Simulation summary

At the PET-OMat-S (machine-learned potential) level, rhombohedral LaPt4AuGa2 (space group R-3m, no. 166) (remark: without LO-TO splitting) shows a highest Γ-point phonon frequency of 207 cm⁻¹. According to r2SCAN meta-GGA, hexagonal ZrPo (space group P63/mmc, no. 194) (+1.5% uniaxial strain along [1-100]) (remark: without LO-TO splitting) has a highest Γ-point phonon frequency of 166 cm⁻¹. According to PET-OMAD-S (machine-learned potential), monoclinic Au2AgCu2In2 (space group C2/m, no. 12) (remark: without LO-TO splitting) has a highest Γ-point phonon frequency of 162 cm⁻¹. According to SevenNet-0 (machine-learned potential), La2YIn3Se6 (space group C2/m) (remark: without LO-TO splitting) has a highest Γ-point phonon frequency of 146 cm⁻¹. According to EAM (force field), γ-TiAl (space group P4/mmm) (+0.75% uniaxial strain along [110]) (remark: without LO-TO splitting) has a highest Γ-point phonon frequency of 288 cm⁻¹. At the rVV10 level, tetragonal Ca2CrO3Cl (space group P4/nmm, no. 129) (remark: without LO-TO splitting) shows a highest Γ-point phonon frequency of 691 cm⁻¹. At the rev-vdW-DF2 level, monoclinic TiPtS3Se (space group Pm, no. 6) (remark: without LO-TO splitting) shows a highest Γ-point phonon frequency of 420 cm⁻¹. At the PET-OMat-S (machine-learned potential) level, tetragonal Ag8Sn (space group I4/mmm, no. 139) (remark: without LO-TO splitting) shows a highest Γ-point phonon frequency of 134 cm⁻¹. According to HSE06 hybrid DFT, orthorhombic NbRuMo4 (space group Cmmm, no. 65) (remark: without LO-TO splitting) has a highest Γ-point phonon frequency of 262 cm⁻¹. According to DFT (PBEsol), rhombohedral NaYIn2Br6 (space group R3, no. 146) (remark: without LO-TO splitting) has a highest Γ-point phonon frequency of 187 cm⁻¹. According to r2SCAN+D3(BJ), monoclinic C6H8N2O2 (space group P21/c, no. 14) (at 6 GPa) (remark: without LO-TO splitting) has a highest Γ-point phonon frequency of 3232 cm⁻¹. At the DFT (PBEsol) level, rhombohedral Mg3Hg4Se7 (space group R3m, no. 160) (remark: without LO-TO splitting) shows a highest Γ-point phonon frequency of 304 cm⁻¹. According to DFT (PBEsol), monoclinic sodium antimonite (space group C2/c, no. 15) (remark: without LO-TO splitting) has a highest Γ-point phonon frequency of 581 cm⁻¹. At the DFT (PBEsol) level, trigonal NaMgSbI6 (space group P312, no. 149) (remark: without LO-TO splitting) shows a highest Γ-point phonon frequency of 215 cm⁻¹. According to SevenNet-l3i5 (machine-learned potential), tetragonal Zr5Ir4Co (space group P4/mmm, no. 123) (remark: without LO-TO splitting) has a highest Γ-point phonon frequency of 205 cm⁻¹. According to PET-OMAD-S+D3(BJ) (machine-learned potential), triclinic Cu4AlGa3Te8 (space group P1, no. 1) (remark: without LO-TO splitting) has a highest Γ-point phonon frequency of 338 cm⁻¹. According to PET-OMAD-S+D3(BJ) (machine-learned potential), monoclinic tetrafluoromethane (space group C2/c, no. 15) (at 4 GPa) (remark: without LO-TO splitting) has a highest Γ-point phonon frequency of 1274 cm⁻¹. At the DFT (PBEsol) level, tetragonal Hf2Mn (space group I4/mmm, no. 139) (remark: without LO-TO splitting) shows a highest Γ-point phonon frequency of 186 cm⁻¹. According to PET-MAD-S 1.6 (machine-learned potential), monoclinic La6As2SbBi3 (space group C2/m, no. 12) (remark: without LO-TO splitting) has a highest Γ-point phonon frequency of 141 cm⁻¹. According to EAM (force field), rhombohedral CoAgCu3 (space group R3m, no. 160) (remark: without LO-TO splitting) has a highest Γ-point phonon frequency of 271 cm⁻¹. According to PET-MAD-S 1.6 (machine-learned potential), monoclinic Zn3Hg3Se5Te (space group C2/m, no. 12) (remark: without LO-TO splitting) has a highest Γ-point phonon frequency of 202 cm⁻¹. According to rigid-ion Morse (force field), Ba2Ti2SnO8 (space group C2/m) (remark: without LO-TO splitting) has a highest Γ-point phonon frequency of 778 cm⁻¹. According to PET-OMat-S (machine-learned potential), monoclinic PbSn4CdSe6 (space group P2/m, no. 10) (remark: without LO-TO splitting) has a highest Γ-point phonon frequency of 153 cm⁻¹. At the PET-OMat-S+D3(BJ) (machine-learned potential) level, triclinic C12H18Cd2Cl4N6Se2 (space group P-1, no. 2) (remark: without LO-TO splitting) shows a highest Γ-point phonon frequency of 3362 cm⁻¹.